First-principles data

hydrolysis of the Hf-O bond of Hf(OSiH<sub>3</sub>)<sub>2</sub>(OH)-OSiH<sub>3</sub> under acidic conditions with H<sub>3</sub>O⁺ in aqueous solution (cluster model of a silicate of Hf), microsolvated by 3 additional H2O, c(etchant) = 1 mol/L, bond hydrolysis by ωB97M-V/SMD//B3LYP-D4 (remark: this method missed its lab check; includes the metal's uptake of water; the metal may hold too few waters; forms with a further bridge, which can be much lower, were left out) => ΔG of the reactant complex vs. separated reactants (25 °C) -68.6 kJ mol⁻¹, ΔG(separated reactants → TS) at 25 °C for Hf–O rupture -12.3 kJ mol⁻¹, ΔG<sub>PC</sub> relative to isolated reactants (T = 25 °C) -31.5 kJ mol⁻¹
combined attack of HF and H<sub>3</sub>O⁺ in water that cleaves the Sn–N bond of the oxidized tin nitride surface model Sn(OH)<sub>3</sub>-NHSn(OH)<sub>3</sub>, 3 additional explicit water molecules, 1 M preassociated etchant, incoming ligand binds to the metal first by ωB97M-V/C-PCM//B3LYP-D4 (remark: this method missed its lab check; includes the metal's uptake of water; the metal may hold too few waters; forms with a further bridge, which can be much lower, were left out) => ΔG of the reactant complex vs. separated reactants (25 °C) -144.0 kJ mol⁻¹, ΔG(TS2, Sn–N cleavage + H transfer) vs. separated reactants at 25 °C -96.1 kJ mol⁻¹, ΔG<sub>PC</sub> relative to isolated reactants (T = 25 °C) -219.4 kJ mol⁻¹
wet-etch step in which aqueous OH⁻ breaks the Cd-S bond of the CdS cluster model Cd(OH)(H<sub>2</sub>O)<sub>2</sub>-SH, microsolvated by 3 additional H2O, c(etchant) = 1 mol/L, bond hydrolysis by ωB97M-V/C-PCM//B3LYP-D4 (remark: this method missed its lab check; includes the metal's uptake of water; the metal may hold too few waters) => ΔG of the reactant complex vs. separated reactants (25 °C) -43.7 kJ mol⁻¹, free-energy barrier from the separated reactants for Cd–O bond formation and Cd–S bond cleavage at 25 °C 24.4 kJ mol⁻¹, ΔG<sub>PC</sub> relative to isolated reactants (T = 25 °C) 20.0 kJ mol⁻¹
aqueous etch step in which H2O cleaves the Ge-Ge bond of Ge(OH)<sub>3</sub>-GeH<sub>3</sub> (cluster model of Ge) with assistance from NH<sub>3</sub>, associative attack at 1 molar etchant, with 3 more water molecules included explicitly by ωB97M-V/SMD//B3LYP-D4 (remark: this method missed its lab check) => ΔG of the reactant complex vs. separated reactants (25 °C) 22.4 kJ mol⁻¹, relative Gibbs energy of TS1 (Ge-O bond forming and H transfer, 25 °C, separated reactants taken as zero) 48.1 kJ mol⁻¹, Gibbs energy change from the separated reactants to the first intermediate (adduct) at 25 °C 40.7 kJ mol⁻¹, free energy of the second transition state (Ge–Ge bond breaking) with respect to the isolated reactants at 25 °C 101.9 kJ mol⁻¹, ΔG of the second intermediate vs. separated reactants (bond broken, new group bound to the center, 25 °C) 97.6 kJ mol⁻¹, TS3 free energy referenced to the free reactants (H transfer, 25 °C) 112.0 kJ mol⁻¹
the aqueous oxidation of the Si-Si bond of SiF3-SiH2BH3⁻ (a cluster model of boron-doped silicon) by HO2⁻, 3 further explicit waters, etchant at 1 mol/L, multistep oxidation by DLPNO-CCSD(T)/CBS//B3LYP-D4 plus ωB97M-V/SMD solvation (remark: this method missed its lab check; continuum solvation is poor at so high a charge) => ΔG of the reactant complex vs. separated reactants (25 °C) 24.0 kJ mol⁻¹, free energy ΔG of the reaction intermediate referenced to infinitely separated reactants (adduct, 25 °C) -13.2 kJ mol⁻¹, relative Gibbs energy of TS2 at 25 °C (forming Si-O, breaking Si-Si and O-O, transferring H, separated reactants = 0) 14.5 kJ mol⁻¹, ΔG<sub>PC</sub> relative to isolated reactants (T = 25 °C) -580.6 kJ mol⁻¹
reaction Si(SiH<sub>3</sub>)F<sub>2</sub>-SiH<sub>3</sub> + F⁻ (Si-Si cleavage, aqueous, Si cluster model), associative attack at 1 molar etchant, with 4 more water molecules included explicitly by LC-ωPBE-D3(BJ)/SMD//B3LYP-D4 (remark: this method missed its lab check) => ΔG of the reactant complex vs. separated reactants (25 °C) 25.4 kJ mol⁻¹, Gibbs energy change from the separated reactants to the first intermediate (adduct) at 25 °C -6.5 kJ mol⁻¹, ΔG of the second intermediate vs. separated reactants (bond broken, new group bound to the center, 25 °C) 68.5 kJ mol⁻¹, free energy of TS3 with respect to the isolated reactants at 25 °C for Si–O bond formation with 2 hydrogen transfers 64.1 kJ mol⁻¹, ΔG<sub>PC</sub> relative to isolated reactants (T = 25 °C) -121.5 kJ mol⁻¹
rupture of the Si–N linkage upon HF<sub>2</sub>⁻ attack on SiF<sub>3</sub>–NHSiH<sub>3</sub> (a molecular model of silicon nitride) in aqueous media, associative attack at 1 molar etchant, with 6 more water molecules included explicitly by LC-ωPBE-D3(BJ)/SMD//B3LYP-D4 (remark: this method missed its lab check) => ΔG of the reactant complex vs. separated reactants (25 °C) 30.2 kJ mol⁻¹, Gibbs energy change from the separated reactants to the first intermediate (adduct) at 25 °C 2.2 kJ mol⁻¹, free energy of the second transition state (4 hydrogen transfers) with respect to the isolated reactants at 25 °C 5.3 kJ mol⁻¹, Gibbs free energy of the second intermediate (adduct) relative to the separated reactants at 25 °C 0.9 kJ mol⁻¹, Gibbs free energy of TS3 (2 H transfers) relative to the separated reactants at 25 °C 1.1 kJ mol⁻¹, Int3 adduct free energy vs. free reactants (25 °C) -11.9 kJ mol⁻¹
wet HF + H<sub>3</sub>O⁺ etching of the Si–O bond in SiF<sub>2</sub>–O of the cyclic strained-SiO<sub>2</sub> model SiF<sub>2</sub>O(SiH<sub>2</sub>O), aqueous, 3 extra explicit H2O, [preassociated etchant] = 1 M, associative mechanism by LC-ωPBE-D3(BJ)/SMD//B3LYP-D4 (remark: this method missed its lab check) => ΔG of the reactant complex vs. separated reactants (25 °C) 33.6 kJ mol⁻¹, free energy ΔG of the reaction intermediate referenced to infinitely separated reactants (adduct, 25 °C) -35.9 kJ mol⁻¹, ΔG<sub>PC</sub> relative to isolated reactants (T = 25 °C) -94.5 kJ mol⁻¹
the aqueous oxidation of the Si-H bond of Si(SiH3)2(OH)-H (a cluster model of silicon) by H2O2 with HCl, 3 further explicit waters, etchant at 1 mol/L, its parts already together, multistep oxidation by ωB97M-V/C-PCM//B3LYP-D4 (remark: this method missed its lab check) => ΔG of the reactant complex vs. separated reactants (25 °C) 23.5 kJ mol⁻¹, relative Gibbs energy of TS1 (Si-O bond forming and H transfer, 25 °C, separated reactants taken as zero) 38.8 kJ mol⁻¹, Gibbs energy change from the separated reactants to the first intermediate (adduct) at 25 °C 35.9 kJ mol⁻¹, Gibbs energy ΔG of transition state 2 (transfer of hydrogen) relative to the infinitely separated reactants at 25 °C 41.3 kJ mol⁻¹, Gibbs free energy of the second intermediate (adduct) relative to the separated reactants at 25 °C 32.9 kJ mol⁻¹, Gibbs energy of the third transition state relative to the separated reactants (H-O forms, Si-H breaks, O-O breaks and 3 H transfers, 25 °C) 98.0 kJ/mol
cleavage of Hf–O in Hf(OH)<sub>3</sub>–OZr(OH)<sub>3</sub> by H<sub>2</sub>O<sub>2</sub> (aq., O–O intact), doped or mixed HfO<sub>2</sub> cluster model, 3 additional explicit water molecules, 1 M etchant, pathway in which the metal first binds the incoming group by ωB97M-V/C-PCM//B3LYP-D4 (remark: this method missed its lab check; includes the metal's uptake of water; the metal may hold too few waters; forms with a further bridge, which can be much lower, were left out) => ΔG of the reactant complex vs. separated reactants (25 °C) -110.5 kJ mol⁻¹, ΔG‡(TS1) vs. separated reactants (Hf–O formation, 25 °C) -97.2 kJ mol⁻¹, ΔG of the first intermediate (bond unbroken, new non-aqua ligand on the metal) vs. separated reactants at 25 °C -137.7 kJ mol⁻¹, ΔG of the second intermediate vs. separated reactants (bond intact, new ligand other than H2O on the metal, 25 °C) -159.3 kJ mol⁻¹, third-intermediate free energy relative to infinitely separated reactants (non-water ligand added to the metal, bond still intact, T = 25 °C) -149.0 kJ mol⁻¹
aqueous cleavage of the Si-C bond of SiF3-CH=CH2 (a cluster model of a low-k film, as made or after a plasma) by water, associative pathway in pure water, 3 extra explicit H2O by DLPNO-CCSD(T)/CBS//B3LYP-D4 plus ωB97M-V/SMD solvation (remark: this method missed its lab check) => ΔG of the reactant complex vs. separated reactants (25 °C) 31.9 kJ mol⁻¹, ΔG‡(TS1) vs. separated reactants (Si–O formation, 25 °C) 36.8 kJ mol⁻¹, Gibbs energy change from the separated reactants to the first intermediate (adduct) at 25 °C 28.3 kJ mol⁻¹, Gibbs energy ΔG of transition state 2 (transfer of hydrogen) relative to the infinitely separated reactants at 25 °C 31.8 kJ mol⁻¹, Gibbs free energy of the second intermediate (adduct) relative to the separated reactants at 25 °C 33.1 kJ mol⁻¹, Gibbs energy of the third transition state relative to the separated reactants (Si-O forms, Si-C breaks and 2 H transfers, 25 °C) 134.1 kJ/mol
B-O bond cleavage in B(OH)<sub>2</sub>-OSi(OH)<sub>3</sub> (a borosilicate glass cluster model) by F⁻ in aqueous solution, no additional explicit waters, 1 M etchant, associative pathway by LC-ωPBE-D3(BJ)/SMD//B3LYP-D4 (remark: this method missed its lab check; with so few waters the separated reactants lie too high, so the etchant seems too reactive) => ΔG of the reactant complex vs. separated reactants (25 °C) -58.1 kJ mol⁻¹, ΔG‡(TS1) vs. separated reactants (B–F formation, 25 °C) -21.4 kJ mol⁻¹, free energy ΔG of the reaction intermediate referenced to infinitely separated reactants (adduct, 25 °C) -64.3 kJ mol⁻¹, Gibbs energy of the B–O cleavage transition state (TS2) at 25 °C measured from the reactants at infinite separation 26.3 kJ mol⁻¹, ΔG<sub>PC</sub> relative to isolated reactants (T = 25 °C) -22.6 kJ mol⁻¹
Ge-Ge scission by OH⁻(aq) (Ge model cluster: Ge(GeH<sub>3</sub>)(OH)<sub>2</sub>-GeH<sub>3</sub>), no additional explicit waters, 1 M etchant, associative pathway by ωB97M-V/SMD//B3LYP-D4 (remark: this method missed its lab check; with so few waters the separated reactants lie too high, so the etchant seems too reactive) => ΔG of the reactant complex vs. separated reactants (25 °C) -22.9 kJ mol⁻¹, relative Gibbs energy of TS1 (Ge-O bond forming and H transfer, 25 °C, separated reactants taken as zero) 7.6 kJ mol⁻¹, Gibbs energy change from the separated reactants to the first intermediate (adduct) at 25 °C -15.7 kJ mol⁻¹, free energy of the second transition state (Ge–Ge bond breaking) with respect to the isolated reactants at 25 °C -0.6 kJ mol⁻¹, ΔG of the second intermediate vs. separated reactants (bond broken, new group bound to the center, 25 °C) -10.2 kJ mol⁻¹, TS3 free energy referenced to the free reactants (H transfer, 25 °C) 26.8 kJ mol⁻¹
hydrated F⁻ and NH<sub>4</sub>⁺ cleaving the Ge-Ge bond of GeH(GeH<sub>3</sub>)<sub>2</sub>-GeH<sub>3</sub>, a cluster model of Ge, 3 additional explicit water molecules, 1 M preassociated etchant, direct pathway without adduct formation by LC-ωPBE-D3(BJ)/SMD//B3LYP-D4 (remark: this method missed its lab check) => ΔG of the reactant complex vs. separated reactants (25 °C) 21.0 kJ mol⁻¹, free energy at 25 °C of the bond-cleaved intermediate with a new group on the centre, relative to the isolated reactants 166.6 kJ mol⁻¹, ΔG(TS2, Ge–O formation + H transfer) vs. separated reactants at 25 °C 170.7 kJ mol⁻¹, ΔG<sub>PC</sub> relative to isolated reactants (T = 25 °C) 76.3 kJ mol⁻¹
cleavage of the Ga-O bond in Ga(OH)<sub>2</sub>(H<sub>2</sub>O)-OSi(OH)<sub>3</sub> (a model cluster for Ga silicate) by aqueous HF, 3 additional explicit water molecules, 1 M etchant, pathway in which the metal first binds the incoming group by LC-ωPBE-D3(BJ)/SMD//B3LYP-D4 (remark: this method missed its lab check; includes the metal's uptake of water; the metal may hold too few waters; forms with a further bridge, which can be much lower, were left out) => ΔG of the reactant complex vs. separated reactants (25 °C) -11.6 kJ mol⁻¹, ΔG‡(TS1) vs. separated reactants (Ga–F formation, 25 °C) 15.5 kJ mol⁻¹, ΔG of the first intermediate (bond unbroken, new non-aqua ligand on the metal) vs. separated reactants at 25 °C -27.6 kJ mol⁻¹, Gibbs energy ΔG of transition state 2 (transfer of hydrogen) relative to the infinitely separated reactants at 25 °C 0.4 kJ mol⁻¹, ΔG of the second intermediate vs. separated reactants (bond intact, new ligand other than H2O on the metal, 25 °C) -8.7 kJ mol⁻¹, TS3 free energy vs. free reactants (Ga-O bond rupture, 25 °C) 6.2 kJ mol⁻¹
the aqueous cleavage of the Si-O bond of Si(CH3)(OH)2-OSiH3 (a cluster model of a low-k organosilicate) by HF with H3O⁺, 3 further explicit waters, etchant at 1 mol/L, its parts already together, associative path by PBE0-D3(BJ)/SMD//B3LYP-D4 (remark: this method missed its lab check) => ΔG of the reactant complex vs. separated reactants (25 °C) 19.2 kJ mol⁻¹
hydrated F⁻ and NH<sub>4</sub>⁺ cleaving the Ge-Ge bond of GeH(OH)<sub>2</sub>-GeH<sub>3</sub>, a cluster model of Ge, 3 additional explicit water molecules, 1 M preassociated etchant, direct pathway without adduct formation by LC-ωPBE-D3(BJ)/SMD//B3LYP-D4 (remark: this method missed its lab check) => ΔG of the reactant complex vs. separated reactants (25 °C) 22.7 kJ mol⁻¹, ΔG‡ of the first step (concerted Ge–F formation and Ge–Ge cleavage) measured from the separated reactants at 25 °C 135.7 kJ mol⁻¹, free energy at 25 °C of the bond-cleaved intermediate with a new group on the centre, relative to the isolated reactants 127.4 kJ mol⁻¹, Gibbs energy ΔG of transition state 2 (transfer of hydrogen) relative to the infinitely separated reactants at 25 °C 138.2 kJ mol⁻¹, ΔG<sub>PC</sub> relative to isolated reactants (T = 25 °C) 25.0 kJ mol⁻¹
Si–H bond oxidation in SiH<sub>2</sub>(OH)-H by aqueous peracetic acid (PAA), 3 more waters included explicitly, 1 mol dm⁻³ etchant, oxidation proceeds stepwise by PBE0-D3(BJ)/SMD//B3LYP-D4 (remark: this method missed its lab check) => ΔG of the reactant complex vs. separated reactants (25 °C) 14.5 kJ mol⁻¹, ΔG(separated reactants → TS1) for Si-O formation with 2 H transfers at 25 °C 59.9 kJ mol⁻¹, Gibbs energy change from the separated reactants to the first intermediate (adduct) at 25 °C 60.3 kJ mol⁻¹, Gibbs free energy of the second intermediate (adduct) relative to the separated reactants at 25 °C 33.0 kJ mol⁻¹, Gibbs energy of the third transition state relative to the separated reactants (H-O forms, Si-H breaks, O-O breaks and 3 H transfers, 25 °C) 80.2 kJ/mol, ΔG<sub>PC</sub> relative to isolated reactants (T = 25 °C) -426.7 kJ mol⁻¹
wet-etch step in which aqueous OH⁻ breaks the Si-O bond of the SiO<sub>2</sub> cluster model Si(OH)<sub>2</sub>F-OSiH<sub>3</sub>, associative attack at 1 molar etchant, with 6 more water molecules included explicitly by ωB97M-V/SMD//B3LYP-D4 (remark: this method missed its lab check) => ΔG of the reactant complex vs. separated reactants (25 °C) -33.6 kJ mol⁻¹, ΔG‡(TS1) vs. separated reactants (Si–O formation, 25 °C) 12.2 kJ mol⁻¹, Gibbs energy change from the separated reactants to the first intermediate (adduct) at 25 °C 11.3 kJ mol⁻¹, Gibbs free energy of the second intermediate (adduct) relative to the separated reactants at 25 °C 25.2 kJ mol⁻¹, Int3 adduct free energy vs. free reactants (25 °C) -33.4 kJ mol⁻¹, free energy of the Si–O bond-breaking transition state TS4 relative to the isolated reactants at 25 °C 5.9 kJ mol⁻¹
breaking of the W-O bond in a cluster model of WO<sub>3</sub>, WO<sub>2</sub>(OH)-OWO<sub>2</sub>OH, on reaction with F⁻ in the aqueous phase, no additional explicit H2O molecules, 1 mol/L etchant, path in which the incoming group first binds to the metal by PBE0-D3(BJ)/SMD//B3LYP-D4 (remark: this method missed its lab check; includes the metal's uptake of water; the metal may hold too few waters; with so few waters the separated reactants lie too high, so the etchant seems too reactive; forms with a further bridge, which can be much lower, were left out) => ΔG of the reactant complex vs. separated reactants (25 °C) -95.9 kJ mol⁻¹, relative Gibbs energy of TS1 (W-F bond forming and H transfer, 25 °C, separated reactants taken as zero) -83.6 kJ mol⁻¹, ΔG of the intermediate vs. separated reactants (bond intact, new ligand other than H2O on the metal, 25 °C) -114.7 kJ mol⁻¹, ΔG(TS2, W–O cleavage + H transfer) vs. separated reactants at 25 °C -88.6 kJ mol⁻¹, ΔG<sub>PC</sub> relative to isolated reactants (T = 25 °C) -95.9 kJ mol⁻¹
aqueous-phase hydrolysis of the Ta-O linkage by water in the TaO(OH)<sub>2</sub>-OTaO(OH)<sub>2</sub> cluster representing Ta<sub>2</sub>O<sub>5</sub>, no additional explicit waters, 1 M etchant, hydrolysis path by LC-ωPBE-D3(BJ)/SMD//B3LYP-D4 (remark: this method missed its lab check; includes the metal's uptake of water; the metal may hold too few waters; forms with a further bridge, which can be much lower, were left out) => ΔG of the reactant complex vs. separated reactants (25 °C) -11.6 kJ mol⁻¹, ΔG(separated reactants → TS) at 25 °C for Ta–O rupture 37.0 kJ mol⁻¹, ΔG<sub>PC</sub> relative to isolated reactants (T = 25 °C) 18.7 kJ mol⁻¹
the aqueous oxidation of the Si-H bond of SiH2(CH3)-H (a cluster model of hydrogen-rich SiC or SiCO) by HO2⁻, 3 further explicit waters, etchant at 1 mol/L, multistep oxidation by r2SCAN-D4/SMD//B3LYP-D4 (remark: this method missed its lab check) => ΔG of the reactant complex vs. separated reactants (25 °C) 20.0 kJ mol⁻¹, ΔG‡(TS1) vs. separated reactants (Si–O formation, 25 °C) 38.2 kJ mol⁻¹, free energy ΔG of the reaction intermediate referenced to infinitely separated reactants (adduct, 25 °C) 30.3 kJ mol⁻¹, free energy of the second transition state (H–O bond forming, Si–H and O–O bonds breaking, hydrogen transfer) with respect to the isolated reactants at 25 °C 44.5 kJ mol⁻¹, ΔG<sub>PC</sub> relative to isolated reactants (T = 25 °C) -424.3 kJ mol⁻¹
the aqueous cleavage of the Hf-O bond of Hf(OH)F2-OHf(OH)3 (a cluster model of HfO2) by HF, 3 further explicit waters, etchant at 1 mol/L, a path on which the metal first binds the new group by ωB97M-V/C-PCM//B3LYP-D4 (remark: this method missed its lab check; includes the metal's uptake of water; the metal may hold too few waters; forms with a further bridge, which can be much lower, were left out) => ΔG of the reactant complex vs. separated reactants (25 °C) -150.9 kJ mol⁻¹, relative Gibbs energy of TS1 (Hf-F bond forming and H transfer, 25 °C, separated reactants taken as zero) -123.1 kJ mol⁻¹, ΔG of the intermediate vs. separated reactants (bond intact, new ligand other than H2O on the metal, 25 °C) -225.5 kJ mol⁻¹, Gibbs energy of the Hf–O cleavage transition state (TS2) at 25 °C measured from the reactants at infinite separation -151.7 kJ mol⁻¹, ΔG<sub>PC</sub> relative to isolated reactants (T = 25 °C) -174.5 kJ mol⁻¹
aqueous-phase Si-N cleavage by HF + HCl in Si(NHSiH<sub>3</sub>)<sub>2</sub>(NH<sub>2</sub>)-NH<sub>2</sub> (SiN cluster model), 3 extra explicit H2O, [preassociated etchant] = 1 M, associative mechanism by ωB97M-V/SMD//B3LYP-D4 (remark: this method missed its lab check) => ΔG of the reactant complex vs. separated reactants (25 °C) -27.6 kJ mol⁻¹, ΔG‡(TS1) vs. separated reactants (Si–F formation, 25 °C) -18.4 kJ mol⁻¹, free energy ΔG of the reaction intermediate referenced to infinitely separated reactants (adduct, 25 °C) -116.2 kJ mol⁻¹, Gibbs energy of the Si–N cleavage transition state (TS2) at 25 °C measured from the reactants at infinite separation -62.6 kJ mol⁻¹, ΔG<sub>PC</sub> relative to isolated reactants (T = 25 °C) -155.3 kJ mol⁻¹